First-principles data

According to r²SCAN, HfO2 in P21/c (baddeleyite structure, axes a < b < c, β = 100°, in shear on (101) along [010], other stresses relaxed) (remark: not checked against measurements) has a critical engineering shear strain at the stress peak of 16.5 %.
According to r2SCAN+rVV10, B incorporated on the Se sublattice (B_Se) in cristobalite-like germanium diselenide in I-42d, tetragonal has a Bader charge on B for defect charge state q = -1 of 0.20 e and a Bader charge on B for defect charge state q = -3 of 0.34 e.
At the DD-r2SCAN level, a silicon–nitrogen divacancy (Vac_Si–Vac_N) in β-silicon nitride in P6_3/m, hexagonal (on the N site with 3 Si neighbours at a mean 1.73 Å, net spin 0 μB at charge -1 and 1 μB at charge -2, in a metastable form at charge -1) (remark: a lower electronic state was found; one charge is never the lowest (negative U)) shows a total mass-weighted distortion ΔQ (-1/-2) of 0.78 amu^½ Å and a max. atomic displacement, -1/-2 of 0.10 Å.
At the HSE06-D3(BJ) on r2SCAN+rVV10 geometries level, one Cl2 molecule on a suspended pristine bilayer of hexagonal SiO2 (remark: r2SCAN+rVV10 missed its lab check on the few such cases measured; partly strain, at r2SCAN+rVV10's lattice constant) shows an E_TS − E_sheet − E_gas for permeation of 1.65 eV, a ΔE‡ for passage through the sheet from the physisorption well of 1.88 eV and a ΔE‡ (in-pore well → highest point of the path through) of 0.62 eV.
According to ωB97M-V/SMD//B3LYP-D4, the aqueous reaction between the HF2⁻ anion and SiH(SiH3)2-H (a cluster analogue of silicon) that breaks the Si–H bond (3 further explicit waters, etchant at 1 mol/L, associative path) (remark: this method missed its lab check) has a gas-phase electronic energy term in the Gibbs free energy barrier ΔG‡ at 25 °C of -31.0 kJ mol⁻¹, a continuum solvation contribution to ΔG‡ at 25 °C of 57.1 kJ mol⁻¹, a ZPE correction to the activation free energy at 25 °C of 1.1 kJ mol⁻¹, a thermal enthalpy part of the Gibbs energy barrier at 25 °C of 1.7 kJ mol⁻¹ and an activation entropy term −TΔS‡ at 25 °C of 47.8 kJ mol⁻¹.
According to transition-state theory on optB88-vdW//r2SCAN+rVV10, the reaction AcOH → C2H4O2* (in which the surface's Si-Si bond parts; AcOH = acetic acid) on Si(100)-(2×1):H with one H per dimer atom (1.18 nm² cell, gas at 10 Pa) (remark: r2SCAN+rVV10 missed its lab check on sticking probabilities; with estimated vibrations) has a base-10 logarithm of the unimolecular rate constant from the adsorbed state in s⁻¹ at 250 °C of -2.8.
At the r2SCAN with semicore states level, an O atom (bonded to 1 Ga and 3 Zn at 1.90 to 2.04 Å) in amorphous multicomponent oxide with In, Ga and Zn cations in a mole ratio of 1:1:2 (defect-free, quenched sample 4) (remark: such values missed their lab check; a learned potential made the glass) shows a ¹⁷O quadrupolar coupling constant C_Q of -3.20 MHz.
According to LC-ωPBE-D3(BJ)/SMD//B3LYP-D4, the aqueous oxidation of the Si-Ge bond of Si(GeH3)(OH)2-GeH3 (a cluster model of SiGe) by peracetic acid with HF (3 further explicit waters, etchant at 1 mol/L, its parts already together, multistep oxidation) (remark: this method missed its lab check; ωB97M-V's barriers for Ge and SiGe are far above those from measured etch rates) has a Gibbs free energy of activation ΔG‡ at 25 °C for the greatest climb from the reactants or any previously reached minimum of 97.2 kJ mol⁻¹ and a log10 of the pseudo-first-order Eyring rate constant per bond in s⁻¹ at 25 °C and 1 mol/L preassociated etchant of -4.2.
According to RPBE, the Σ5 (001) twist grain boundary in CsCl-type RhAl (remark: not checked against measurements) has a work of separation (W_sep) of 2.80 J m-2.
At the ωB97X-D3(BJ) level, the product complex of the gas-phase reaction CH3CH2SH + Si(O)(OSiH3)3 → CH2CH2SH + Si(OH)(OSiH3)3 (doublet; second reactant: a molecular model of a non-bridging oxygen, which is an Si-O radical; surface modeled: silica) shows an entropy with respect to the infinitely separated reactants (298 K, 1 bar) of -186.0 J/(mol K), an overall charge on the first reactant's atoms by Hirshfeld (stockholder) partitioning of 0.26 e and a total spin population on the atoms of the first reactant of 0.99.
According to r²SCAN, a Zn atom (bonded to 5 O; to 4 O without the defect; 3.95 Å from the defect) at an O vacancy holding two H (charge 0; as two H on metals; the missing O was bonded to 1 In, 2 Ga and 1 Zn; nearest metals Zn at 1.9 Å, Ga at 2.0 Å, In at 2.2 Å, Ga at 3.0 Å and Ga at 3.2 Å) in amorphous multicomponent oxide with In, Ga and Zn cations in a mole ratio of 1:2:1 (remark: not checked against measurements; a learned potential made the glass; includes a lasting rearrangement of the glass; with the core hole its sign may differ) has an initial-state contribution to the Zn 1s binding energy shift from the average over Zn atoms in the defect-free film of -0.35 eV and an initial-state Zn 1s core-level binding energy shift relative to the same atom in the defect-free structure of -0.77 eV.
At the r²SCAN level, orthorhombic nickel monosilicide in Pnma, orthorhombic (MnP-type structure, axes b < a < c) shows a Bader charge of Si (on the site beside 6 Ni and 2 Si) of 0.56 e and a Bader charge of Ni (on the site beside 6 Si and 4 Ni) of -0.56 e.
According to r2SCAN+rVV10//rev-vdW-DF2, the reaction TiI4* + Si* → TiI3* + SiI* on Si-terminated TiSi(210) (axes b < c < a) (remark: this method puts whole depositions too far uphill) has a reaction energy for separately adsorbed reactants and products of 0.02 eV.
According to r²SCAN, an O atom (bonded to 3 In and 1 Zn; 3.71 Å from the defect) at an O vacancy holding two H (charge 0; as two H on metals; the missing O was bonded to 4 In; nearest metals In at 2.1 Å, In at 2.2 Å, In at 2.7 Å, In at 3.0 Å and In at 3.5 Å) in a-InZnO (In:Zn = 2:1) (remark: not checked against measurements; a learned potential made the glass; the structure isn't a minimum in HSE06; with the core hole its sign may differ) has an initial-state contribution to the O 1s binding energy shift from the average over O atoms in the defect-free film of -0.04 eV and an initial-state O 1s core-level binding energy shift relative to the same atom in the defect-free structure of 0.05 eV.
At the transition-state theory on r2SCAN+rVV10 level, MoOCl4 adsorbed on a full inhibitor layer of acetylacetone (enol) (bound by Hacac + OH* → C5H7O2* + H2O; 3.6 per nm²), less one molecule per cell, on a-Al2O3 with a surface OH coverage of 7.2 per nm² (1.11 nm² cell, gas at 10 Pa) (remark: not checked against measurements; a better pose may have been missed; one patch of a glass that a learned potential made; the slab has a lower form; with estimated vibrations) shows a log10(equilibrium coverage) of the molecularly adsorbed species at 400 °C, as a fraction of sites and with reactions neglected of -7.9.
At the r²SCAN level, bcc Mo Σ23 asymmetric GB (40.5°, (5 -14 3)/(-5 -13 6)) with an interstitial O atom (site ranked 63 of 86 from the most stable by a learned potential, 0.66 solute atoms per nm²) (remark: not checked against measurements; it moved off that site as it relaxed) shows a segregation energy vs. lowest-energy bulk site in Mo (E_seg < 0: bound) of -1.56 eV.
At the r2SCAN+rVV10 level, the etch step *NiF + *F → NiF2(g) (the Ni is an adatom, and takes F from the terrace) on NiAl(110) at a terrace F density of 1.1 per nm² (0.92 nm² cell) (remark: the saddle may be that of another motion) shows a ZPVE correction to the reaction barrier of -0.01 eV.
According to r2SCAN+rVV10, the (100) surface of Ta has an E_vac − E_F of 3.90 eV.
According to PBEsol ΔSCF on r2SCAN geometries, the vacancy-N pair (Vac_O–N_O) in rutile tin dioxide in P4_2/mnm, tetragonal (charge +1, atom: N with 3 Sn at 1.99 to 2.10 Å, part of the defect) (remark: such values missed their lab check) has a N 1s BE shift referenced to the nitrogen-on-oxygen defect with charge -1 of 1.43 eV.
At the r2SCAN+rVV10 level, Be-doped rock-salt MgO (4 Be replacing Mg in 16 formula units) (one quasi-random cell, (001) film at -1% biaxial strain, space group P1) (remark: not checked against measurements) shows an O weight at the valence band maximum (VBM) of 0.97, a relative contribution of O orbitals to the CB edge of 0.50, a relative contribution of Mg orbitals to the CB edge of 0.33 and a relative contribution of Be orbitals to the CB edge of 0.17.
At the LAK ΔSCF on r2SCAN geometries level, an O atom (of a hydroxyl; neighbours Zn at 1.93 Å (which has 4 O), Ga at 1.96 Å (5 O); H at 0.981 Å; 0.98 Å from the defect) at interstitial H (charge -1; as a hydroxyl; nearest metals Ga at 2.4 Å, Zn at 2.5 Å, Zn at 2.5 Å, Zn at 2.9 Å and Ga at 3.1 Å) in amorphous InGaZnO4 of low density (5.53 g/cm³) (remark: a learned potential made the glass; it may ionize in a larger cell; metals trap two of the electrons, and in HSE06 such forms are almost never as stable as charge +1; includes a lasting rearrangement of the glass; without the cell's charged background, about 0.2 eV higher per unit of positive charge) shows a ΔE_B(O 1s) with respect to the pristine-film O average of 0.91 eV.
According to r2SCAN + T-matrix, B incorporated on the As sublattice (B_As) in gallium arsenide (charge -2) (remark: not checked against measurements; the defect's scattering is probably a little low; a weak resonance can come from the cell's size) has a resonance frequency for phonon scattering of 3.6 THz.
According to RPBE//rev-vdW-DF2, the reaction Zr(N(CH3)2)2* + H* → Zr(N(CH3)2)* + HN(CH3)2* on Si-terminated ZrSi2(021) (axes c < a < b) (remark: the saddle is only one stage's, and another may be higher; DFT didn't follow the whole path) has an energy barrier measured from the isolated adsorbed reactants of 1.03 eV.
At the PBEsol + Boltzmann transport with a constant relaxation time level, orthorhombic MoCoB in Pnma, orthorhombic (r2SCAN structure, axes b < a < c) (remark: the same calculation in r2SCAN missed its lab check on Hall coefficients for a constant mean free path) shows a normal Hall coefficient at 295 K (low field along a, negative for n-type conduction) of 9.32 ×10⁻¹⁰ m³/C, a 295 K ordinary Hall coeff. (low field, B along b, − for electrons, + for holes) of 15.4 ×10⁻¹⁰ m³/C, a low-field ordinary Hall coefficient R_H at 295 K for B ∥ c of -5.58 ×10⁻¹⁰ m³/C and an ordinary ⟨R_H⟩ (295 K, B → 0, orientation average) of 6.39 ×10⁻¹⁰ m³/C.
At the optB88-vdW//rev-vdW-DF2 level, RuO4* → RuO3* + O* on Ru(10-15) precovered with 8.9 O/nm² (1.35 nm² cell) (remark: the same calculation in rev-vdW-DF2 missed its lab check on clean surfaces' barriers; the layer rearranges into a higher form than its reference, and a lower one may exist; the barrier may be too high, as the path starts above the reactants' lowest state; the search may have missed a lower arrangement of the layer; the saddle is mainly another motion than the bond's breaking) shows an E_a from the adsorbed reactant of 0.68 eV.
According to r²SCAN, Ru substitution for Si at the Σ11 (113)[1-10] symmetric tilt GB in fluorite CoSi2 (most stable site, one solute atom per 0.94 nm²) has a distance from the Ru solute to the nearest Si atom of 2.40 Å, a distance from the Ru solute to the nearest Co atom of 2.69 Å, a q_Bader of the Ru solute of -0.82 e, a Hirshfeld magnetic moment of the ruthenium solute of 0.00 μ_B and a V_Voronoi of the Ru solute of 12.8 Å^3.
According to harmonic transition-state theory on optB88-vdW//rev-vdW-DF2, the reaction cod* → cyclo[CH2CH2CHCHCH2CHCHCH]* + H* on Cu(111) (cod: 1,5-cyclooctadiene) (remark: the same calculation in rev-vdW-DF2 missed its lab check on barriers) has a log10(k_1/s⁻¹), forward step, T = 200 °C of 1.8, a log10(k_1/s⁻¹), forward step, T = 300 °C of 3.6, a log10(k_1/s⁻¹), forward step, T = 400 °C of 5.0, a 300 °C reverse rate constant per site at unit coverages, log10(k/s⁻¹) of 8.1 and a log10 of the probability of reaction per surface impingement from the gas at 300 °C of -5.6.
According to r2SCAN+rVV10, a Ga dangling bond (backed by three N) near the interface of Si3N4 on the polar faces of Al0.25Ga0.75N (0.6 Å into the Al0.25Ga0.75N from interface 1, the metal face, (0001), of Al0.25Ga0.75N against Si3N4, total charge 0, reaction: Ga• + H2 → Ga-H + H) (remark: one path at one site in one model; the released atom ends up bonded, not free; an end point may not be fully relaxed; more than one step, with one saddle converged; not checked against measurements) has a backward barrier of 0.04 eV.
At the PBEsol at r2SCAN's lattice level, the Al-Al pair (Al_Si–Al_Si) in orthorhombic disilicon dinitride oxide in Cmc2_1, orthorhombic (charge -1, C1 symmetry) shows a d(Al–O) at the defect of 1.713 Å.
At the rev-vdW-DF2 level, surface-bound COOH on aluminum-terminated Al3Ta(110) (remark: this method missed its lab check) shows a ΔE_f (vs. H2O(g), CH4(g), H2(g)) of 1.18 eV.
At the HSE06 level, a substitutional Cl impurity (Cl_C) in cubic carbon in Fd-3m, cubic (charge -1, spin 1, about C2v symmetry, nucleus: C with 4 C at 1.53 to 1.56 Å, 2.56 Å from the atom with the most spin, mean of 4 alike) shows a principal ¹³C hyperfine coupling constant of smallest magnitude of 7.85 MHz, a principal ¹³C hyperfine coupling constant of intermediate magnitude of 8.11 MHz, an A(¹³C) principal value (largest in magnitude) of 10.0 MHz and a core-polarization contribution to the ¹³C isotropic hyperfine coupling constant of -0.36 MHz.
At the rev-vdW-DF2//r2SCAN+rVV10 level, a neutral Si atom on Ga's site in clean GaAs(001)-(2×4)β2 (2.55 nm² cell) (remark: r2SCAN+rVV10 missed its lab check; the reference has a trapped carrier, so it depends on that one's depth) shows a segregation energy from the sixth atomic layer to the second atomic layer (a fourfold site) (negative if favourable) of -0.22 eV and a segregation energy from the sixth atomic layer to the second atomic layer (a threefold site) (negative if favourable) of -0.03 eV.